First-principles data

Heusler ScPd2In was studied in DFT (r2SCAN), where its formation energy equals -0.88 eV per atom.
Sr3OsO7 in P4/mbm was studied in DFT (r2SCAN), where its volume equals 13.9 Å³ per atom.
Within hybrid DFT (HSE06), K2MnSe2 in Ibam, orthorhombic is found to have a computed least direct gap of 3.33 eV.
Within Meep, on r2SCAN with the gap of HSE06, ordered In0.75Al1.25O3 in Ia-3d, cubic is found to have a wire-grid extinction ratio at 193 nm of 9.9 dB and a wire-grid transmittance at 193 nm of 56 %.